Simulation summary

crystal & case & functional & remark & transition-state energy relative to the separately adsorbed products [eV] \\
\hline
the reaction CoCl2* → CoCl* + Cl* on Co/Si-terminated CoSi(100) precovered with 8.5 Cl per nm² & 1.17 nm² cell & optB88-vdW//rev-vdW-DF2 & the same calculation in rev-vdW-DF2 missed its lab check on clean surfaces' barriers; the surface itself rearranges; the layer rearranges into a higher form than its reference, and a lower one may exist; an adsorbed state may be short-lived; the barrier may be too high, as the path starts above the reactants' lowest state; the products may have a lower form, or attract; only an estimate, as no saddle converged & 0.60 \\
reaction SiH* → H* + Si* on Si-terminated Mo3Si(110) precovered with 8.9 C per nm² & 1.35 nm² cell & optB88-vdW//rev-vdW-DF2 & the same calculation in rev-vdW-DF2 missed its lab check on clean surfaces' barriers; the surface itself rearranges; the layer rearranges into a higher form than its reference, and a lower one may exist; an adsorbed atom has sunk below the surface; an adsorbed state may be short-lived; the barrier may be far too high, as the path may not begin at the reactant's lowest pose; may include a further rebuilding of the surface & 1.26 \\
the reaction CH3CH2I* → C2H5* + I* on Mo(110) precovered with 4.5 N(CH3)2 per nm² & 1.12 nm² cell & rev-vdW-DF2 & this method missed its lab check on clean surfaces' barriers; the layer rearranges into a higher form than its reference, and a lower one may exist; the barrier may be too low, as DFT didn't follow the whole path & 1.70 \\
TaCl* dissociation to Ta* + Cl* on Cl-precovered (5.2 nm⁻²) Si-terminated TaSi$_2$(10$\bar{1}$2) & 1.53 nm² cell & optB88-vdW//rev-vdW-DF2 & the same calculation in rev-vdW-DF2 missed its lab check on clean surfaces' barriers; the surface itself rearranges; the barrier may be too high, as the path starts above the reactants' lowest state; the saddle has no imaginary mode on a rigid slab; the layer rearranges into a higher form than its reference, and a lower one may exist; the barrier may be too low, as DFT didn't follow the whole path & 2.02 \\